Simulation summary

compound	system	method	remark	E$_{sub}$ per substitution of 2 Cl for one O on the pristine slab, using HCl and producing H$_2$O (negative when energetically favoured) [eV]	IP − IP_bare (each from the bulk valence band edge and averaged over both faces) [eV]
a free-standing (100) film of 6 cation layers cut from polar orthorhombic (Pca21) Hf0.5Zr0.5O2	polar axis c, Hf and Zr in alternate planes, with 1 × (O replaced by 2 Cl) on each face per 26 Å² cell	r2SCAN+rVV10	not checked against measurements; the bare film is only metastable	-1.168	0.69